Calculated properties

AgIn6Sn3 (P21/m) by r²SCAN → states at the Fermi level 0.40 per eV per atom
AlMnLaGe2 (I-4m2) by r²SCAN → states at the Fermi level per eV per atom of its element (La 5d) 0.24, states at the Fermi level per eV per atom of its element (La 4f) 0.059, states at the Fermi level per eV per atom of its element (Mn 3d) 0.20, states at the Fermi level per eV per atom of its element (Al 3p) 0.039, states at the Fermi level per eV per atom of its element (Ge 4s) 0.006, states at the Fermi level per eV per atom of its element (Ge 4p) 0.13
Al2Ca (P63/mmc) by r²SCAN → reflectance (450 nm) 57 %, reflectance (550 nm) 59 %, reflectance (633 nm) 66 %, reflectance (650 nm) 67 %
V2LaGe2 (I4/mmm) by r²SCAN → electrons per atom (filled shells, La 5d) 2.2, band centre from the Fermi level (filled shells, La 5d) -2.51 eV, electrons per atom (filled shells, La 4f) 0.2, band centre from the Fermi level (filled shells, La 4f) -1.71 eV, electrons per atom (filled shells, V 3d) 3.9, band centre from the Fermi level (filled shells, V 3d) -1.41 eV
PtRhSr6 (Amm2) by r2SCAN+rVV10 → colour CIELAB (L*) 77, colour CIELAB (a*) 0.00, colour CIELAB (b*) 6, colour CIELAB (C*) 6
Pd6La2Si3 (P-62m) by r²SCAN → reflectance (450 nm) 54 %, reflectance (550 nm) 51 %, reflectance (633 nm) 53 %, reflectance (650 nm) 54 %
In2Pd5Hf (I4/mmm) by r²SCAN → interband ε2 (0.5 eV) 21, interband ε2 (0.75 eV) 24, interband ε2 (1 eV) 27, interband ε2 (1.25 eV) 29, interband ε2 (1.5 eV) 19, interband ε2 (2 eV) 24
CrKP2Se2S5 (C2) by r2SCAN+rVV10 → mean Bader charge (K) 0.87 e, mean Bader charge (Cr) 1.36 e, mean Bader charge (P) 1.29 e, mean Bader charge (Se) -0.45 e, mean Bader charge (S) -0.78 e
EuSi2 (europium disilicide) (P6/mmm) by r²SCAN → mean Bader basin volume (Eu) 19.2 Å³, mean Bader basin volume (Si) 20.9 Å³
C12H20Ge2O2 (P21/c) by r2SCAN+rVV10 → mean electron effective mass 15.00 electron masses
PuLiRb2Br6 (P21/c) by r2SCAN+U → formation energy -1.97 eV per atom
BaMgInAl2 (Imm2) by r²SCAN → mean interband ε2 from 800 to 2500 nm 27